* AlGa2ScO6 [R3, rhombohedral], Mg_Sc, 1 in 4: GGA-PBE net spin moment of the cell 0.964 μB, largest spin moment on one atom 0.056 μB
* Ga2AlAs3 [I-4m2], Ni substituting for Ga, 1 in 10: GGA-PBE (remark: doubtful: the moment doesn't fit the electron count, so bands are partly filled on this k-mesh) net spin moment of the cell 2.755 μB, largest spin moment on one atom 1.031 μB
* AgP2BiS6, Pb_P (site 1 of 2) in a sheet, 1 in 6: HSE (remark: doubtful) net spin moment of the cell 1 μB
* Ga2NAs [P-4m2, tetragonal], neutral Ga_As, 32-atom cell: WC (remark: doubtful: the moment doesn't fit the electron count, so bands are partly filled on this k-mesh) net spin moment of the cell 0.728 μB, largest spin moment on one atom 0.076 μB
* Ge4Se3Te, Li_Ge (next to 2 Se and 1 Te) in a sheet, 1 in 16: GGA-PBEsol (remark: doubtful: the moment doesn't fit the electron count, so bands are partly filled on this k-mesh) net spin moment of the cell 0.502 μB, largest spin moment on one atom 0.054 μB
* NaK2Cl3 [P-3m1, trigonal], Se_Cl (next to 6 K), 1 in 12: GGA-PBEsol net spin moment of the cell 1 μB, largest spin moment on one atom 0.492 μB
* wurtzite InN, neutral N_i, 36-atom cell: r²SCAN (remark: doubtful: the moment doesn't fit the electron count, so bands are partly filled on this k-mesh) net spin moment of the cell 1.653 μB, largest spin moment on one atom 0.340 μB
* Al2ScGaO6 [R3, rhombohedral], neutral V_Al (site 1 of 2), 40-atom cell: GGA-PBE net spin moment of the cell 3.001 μB, largest spin moment on one atom 0.328 μB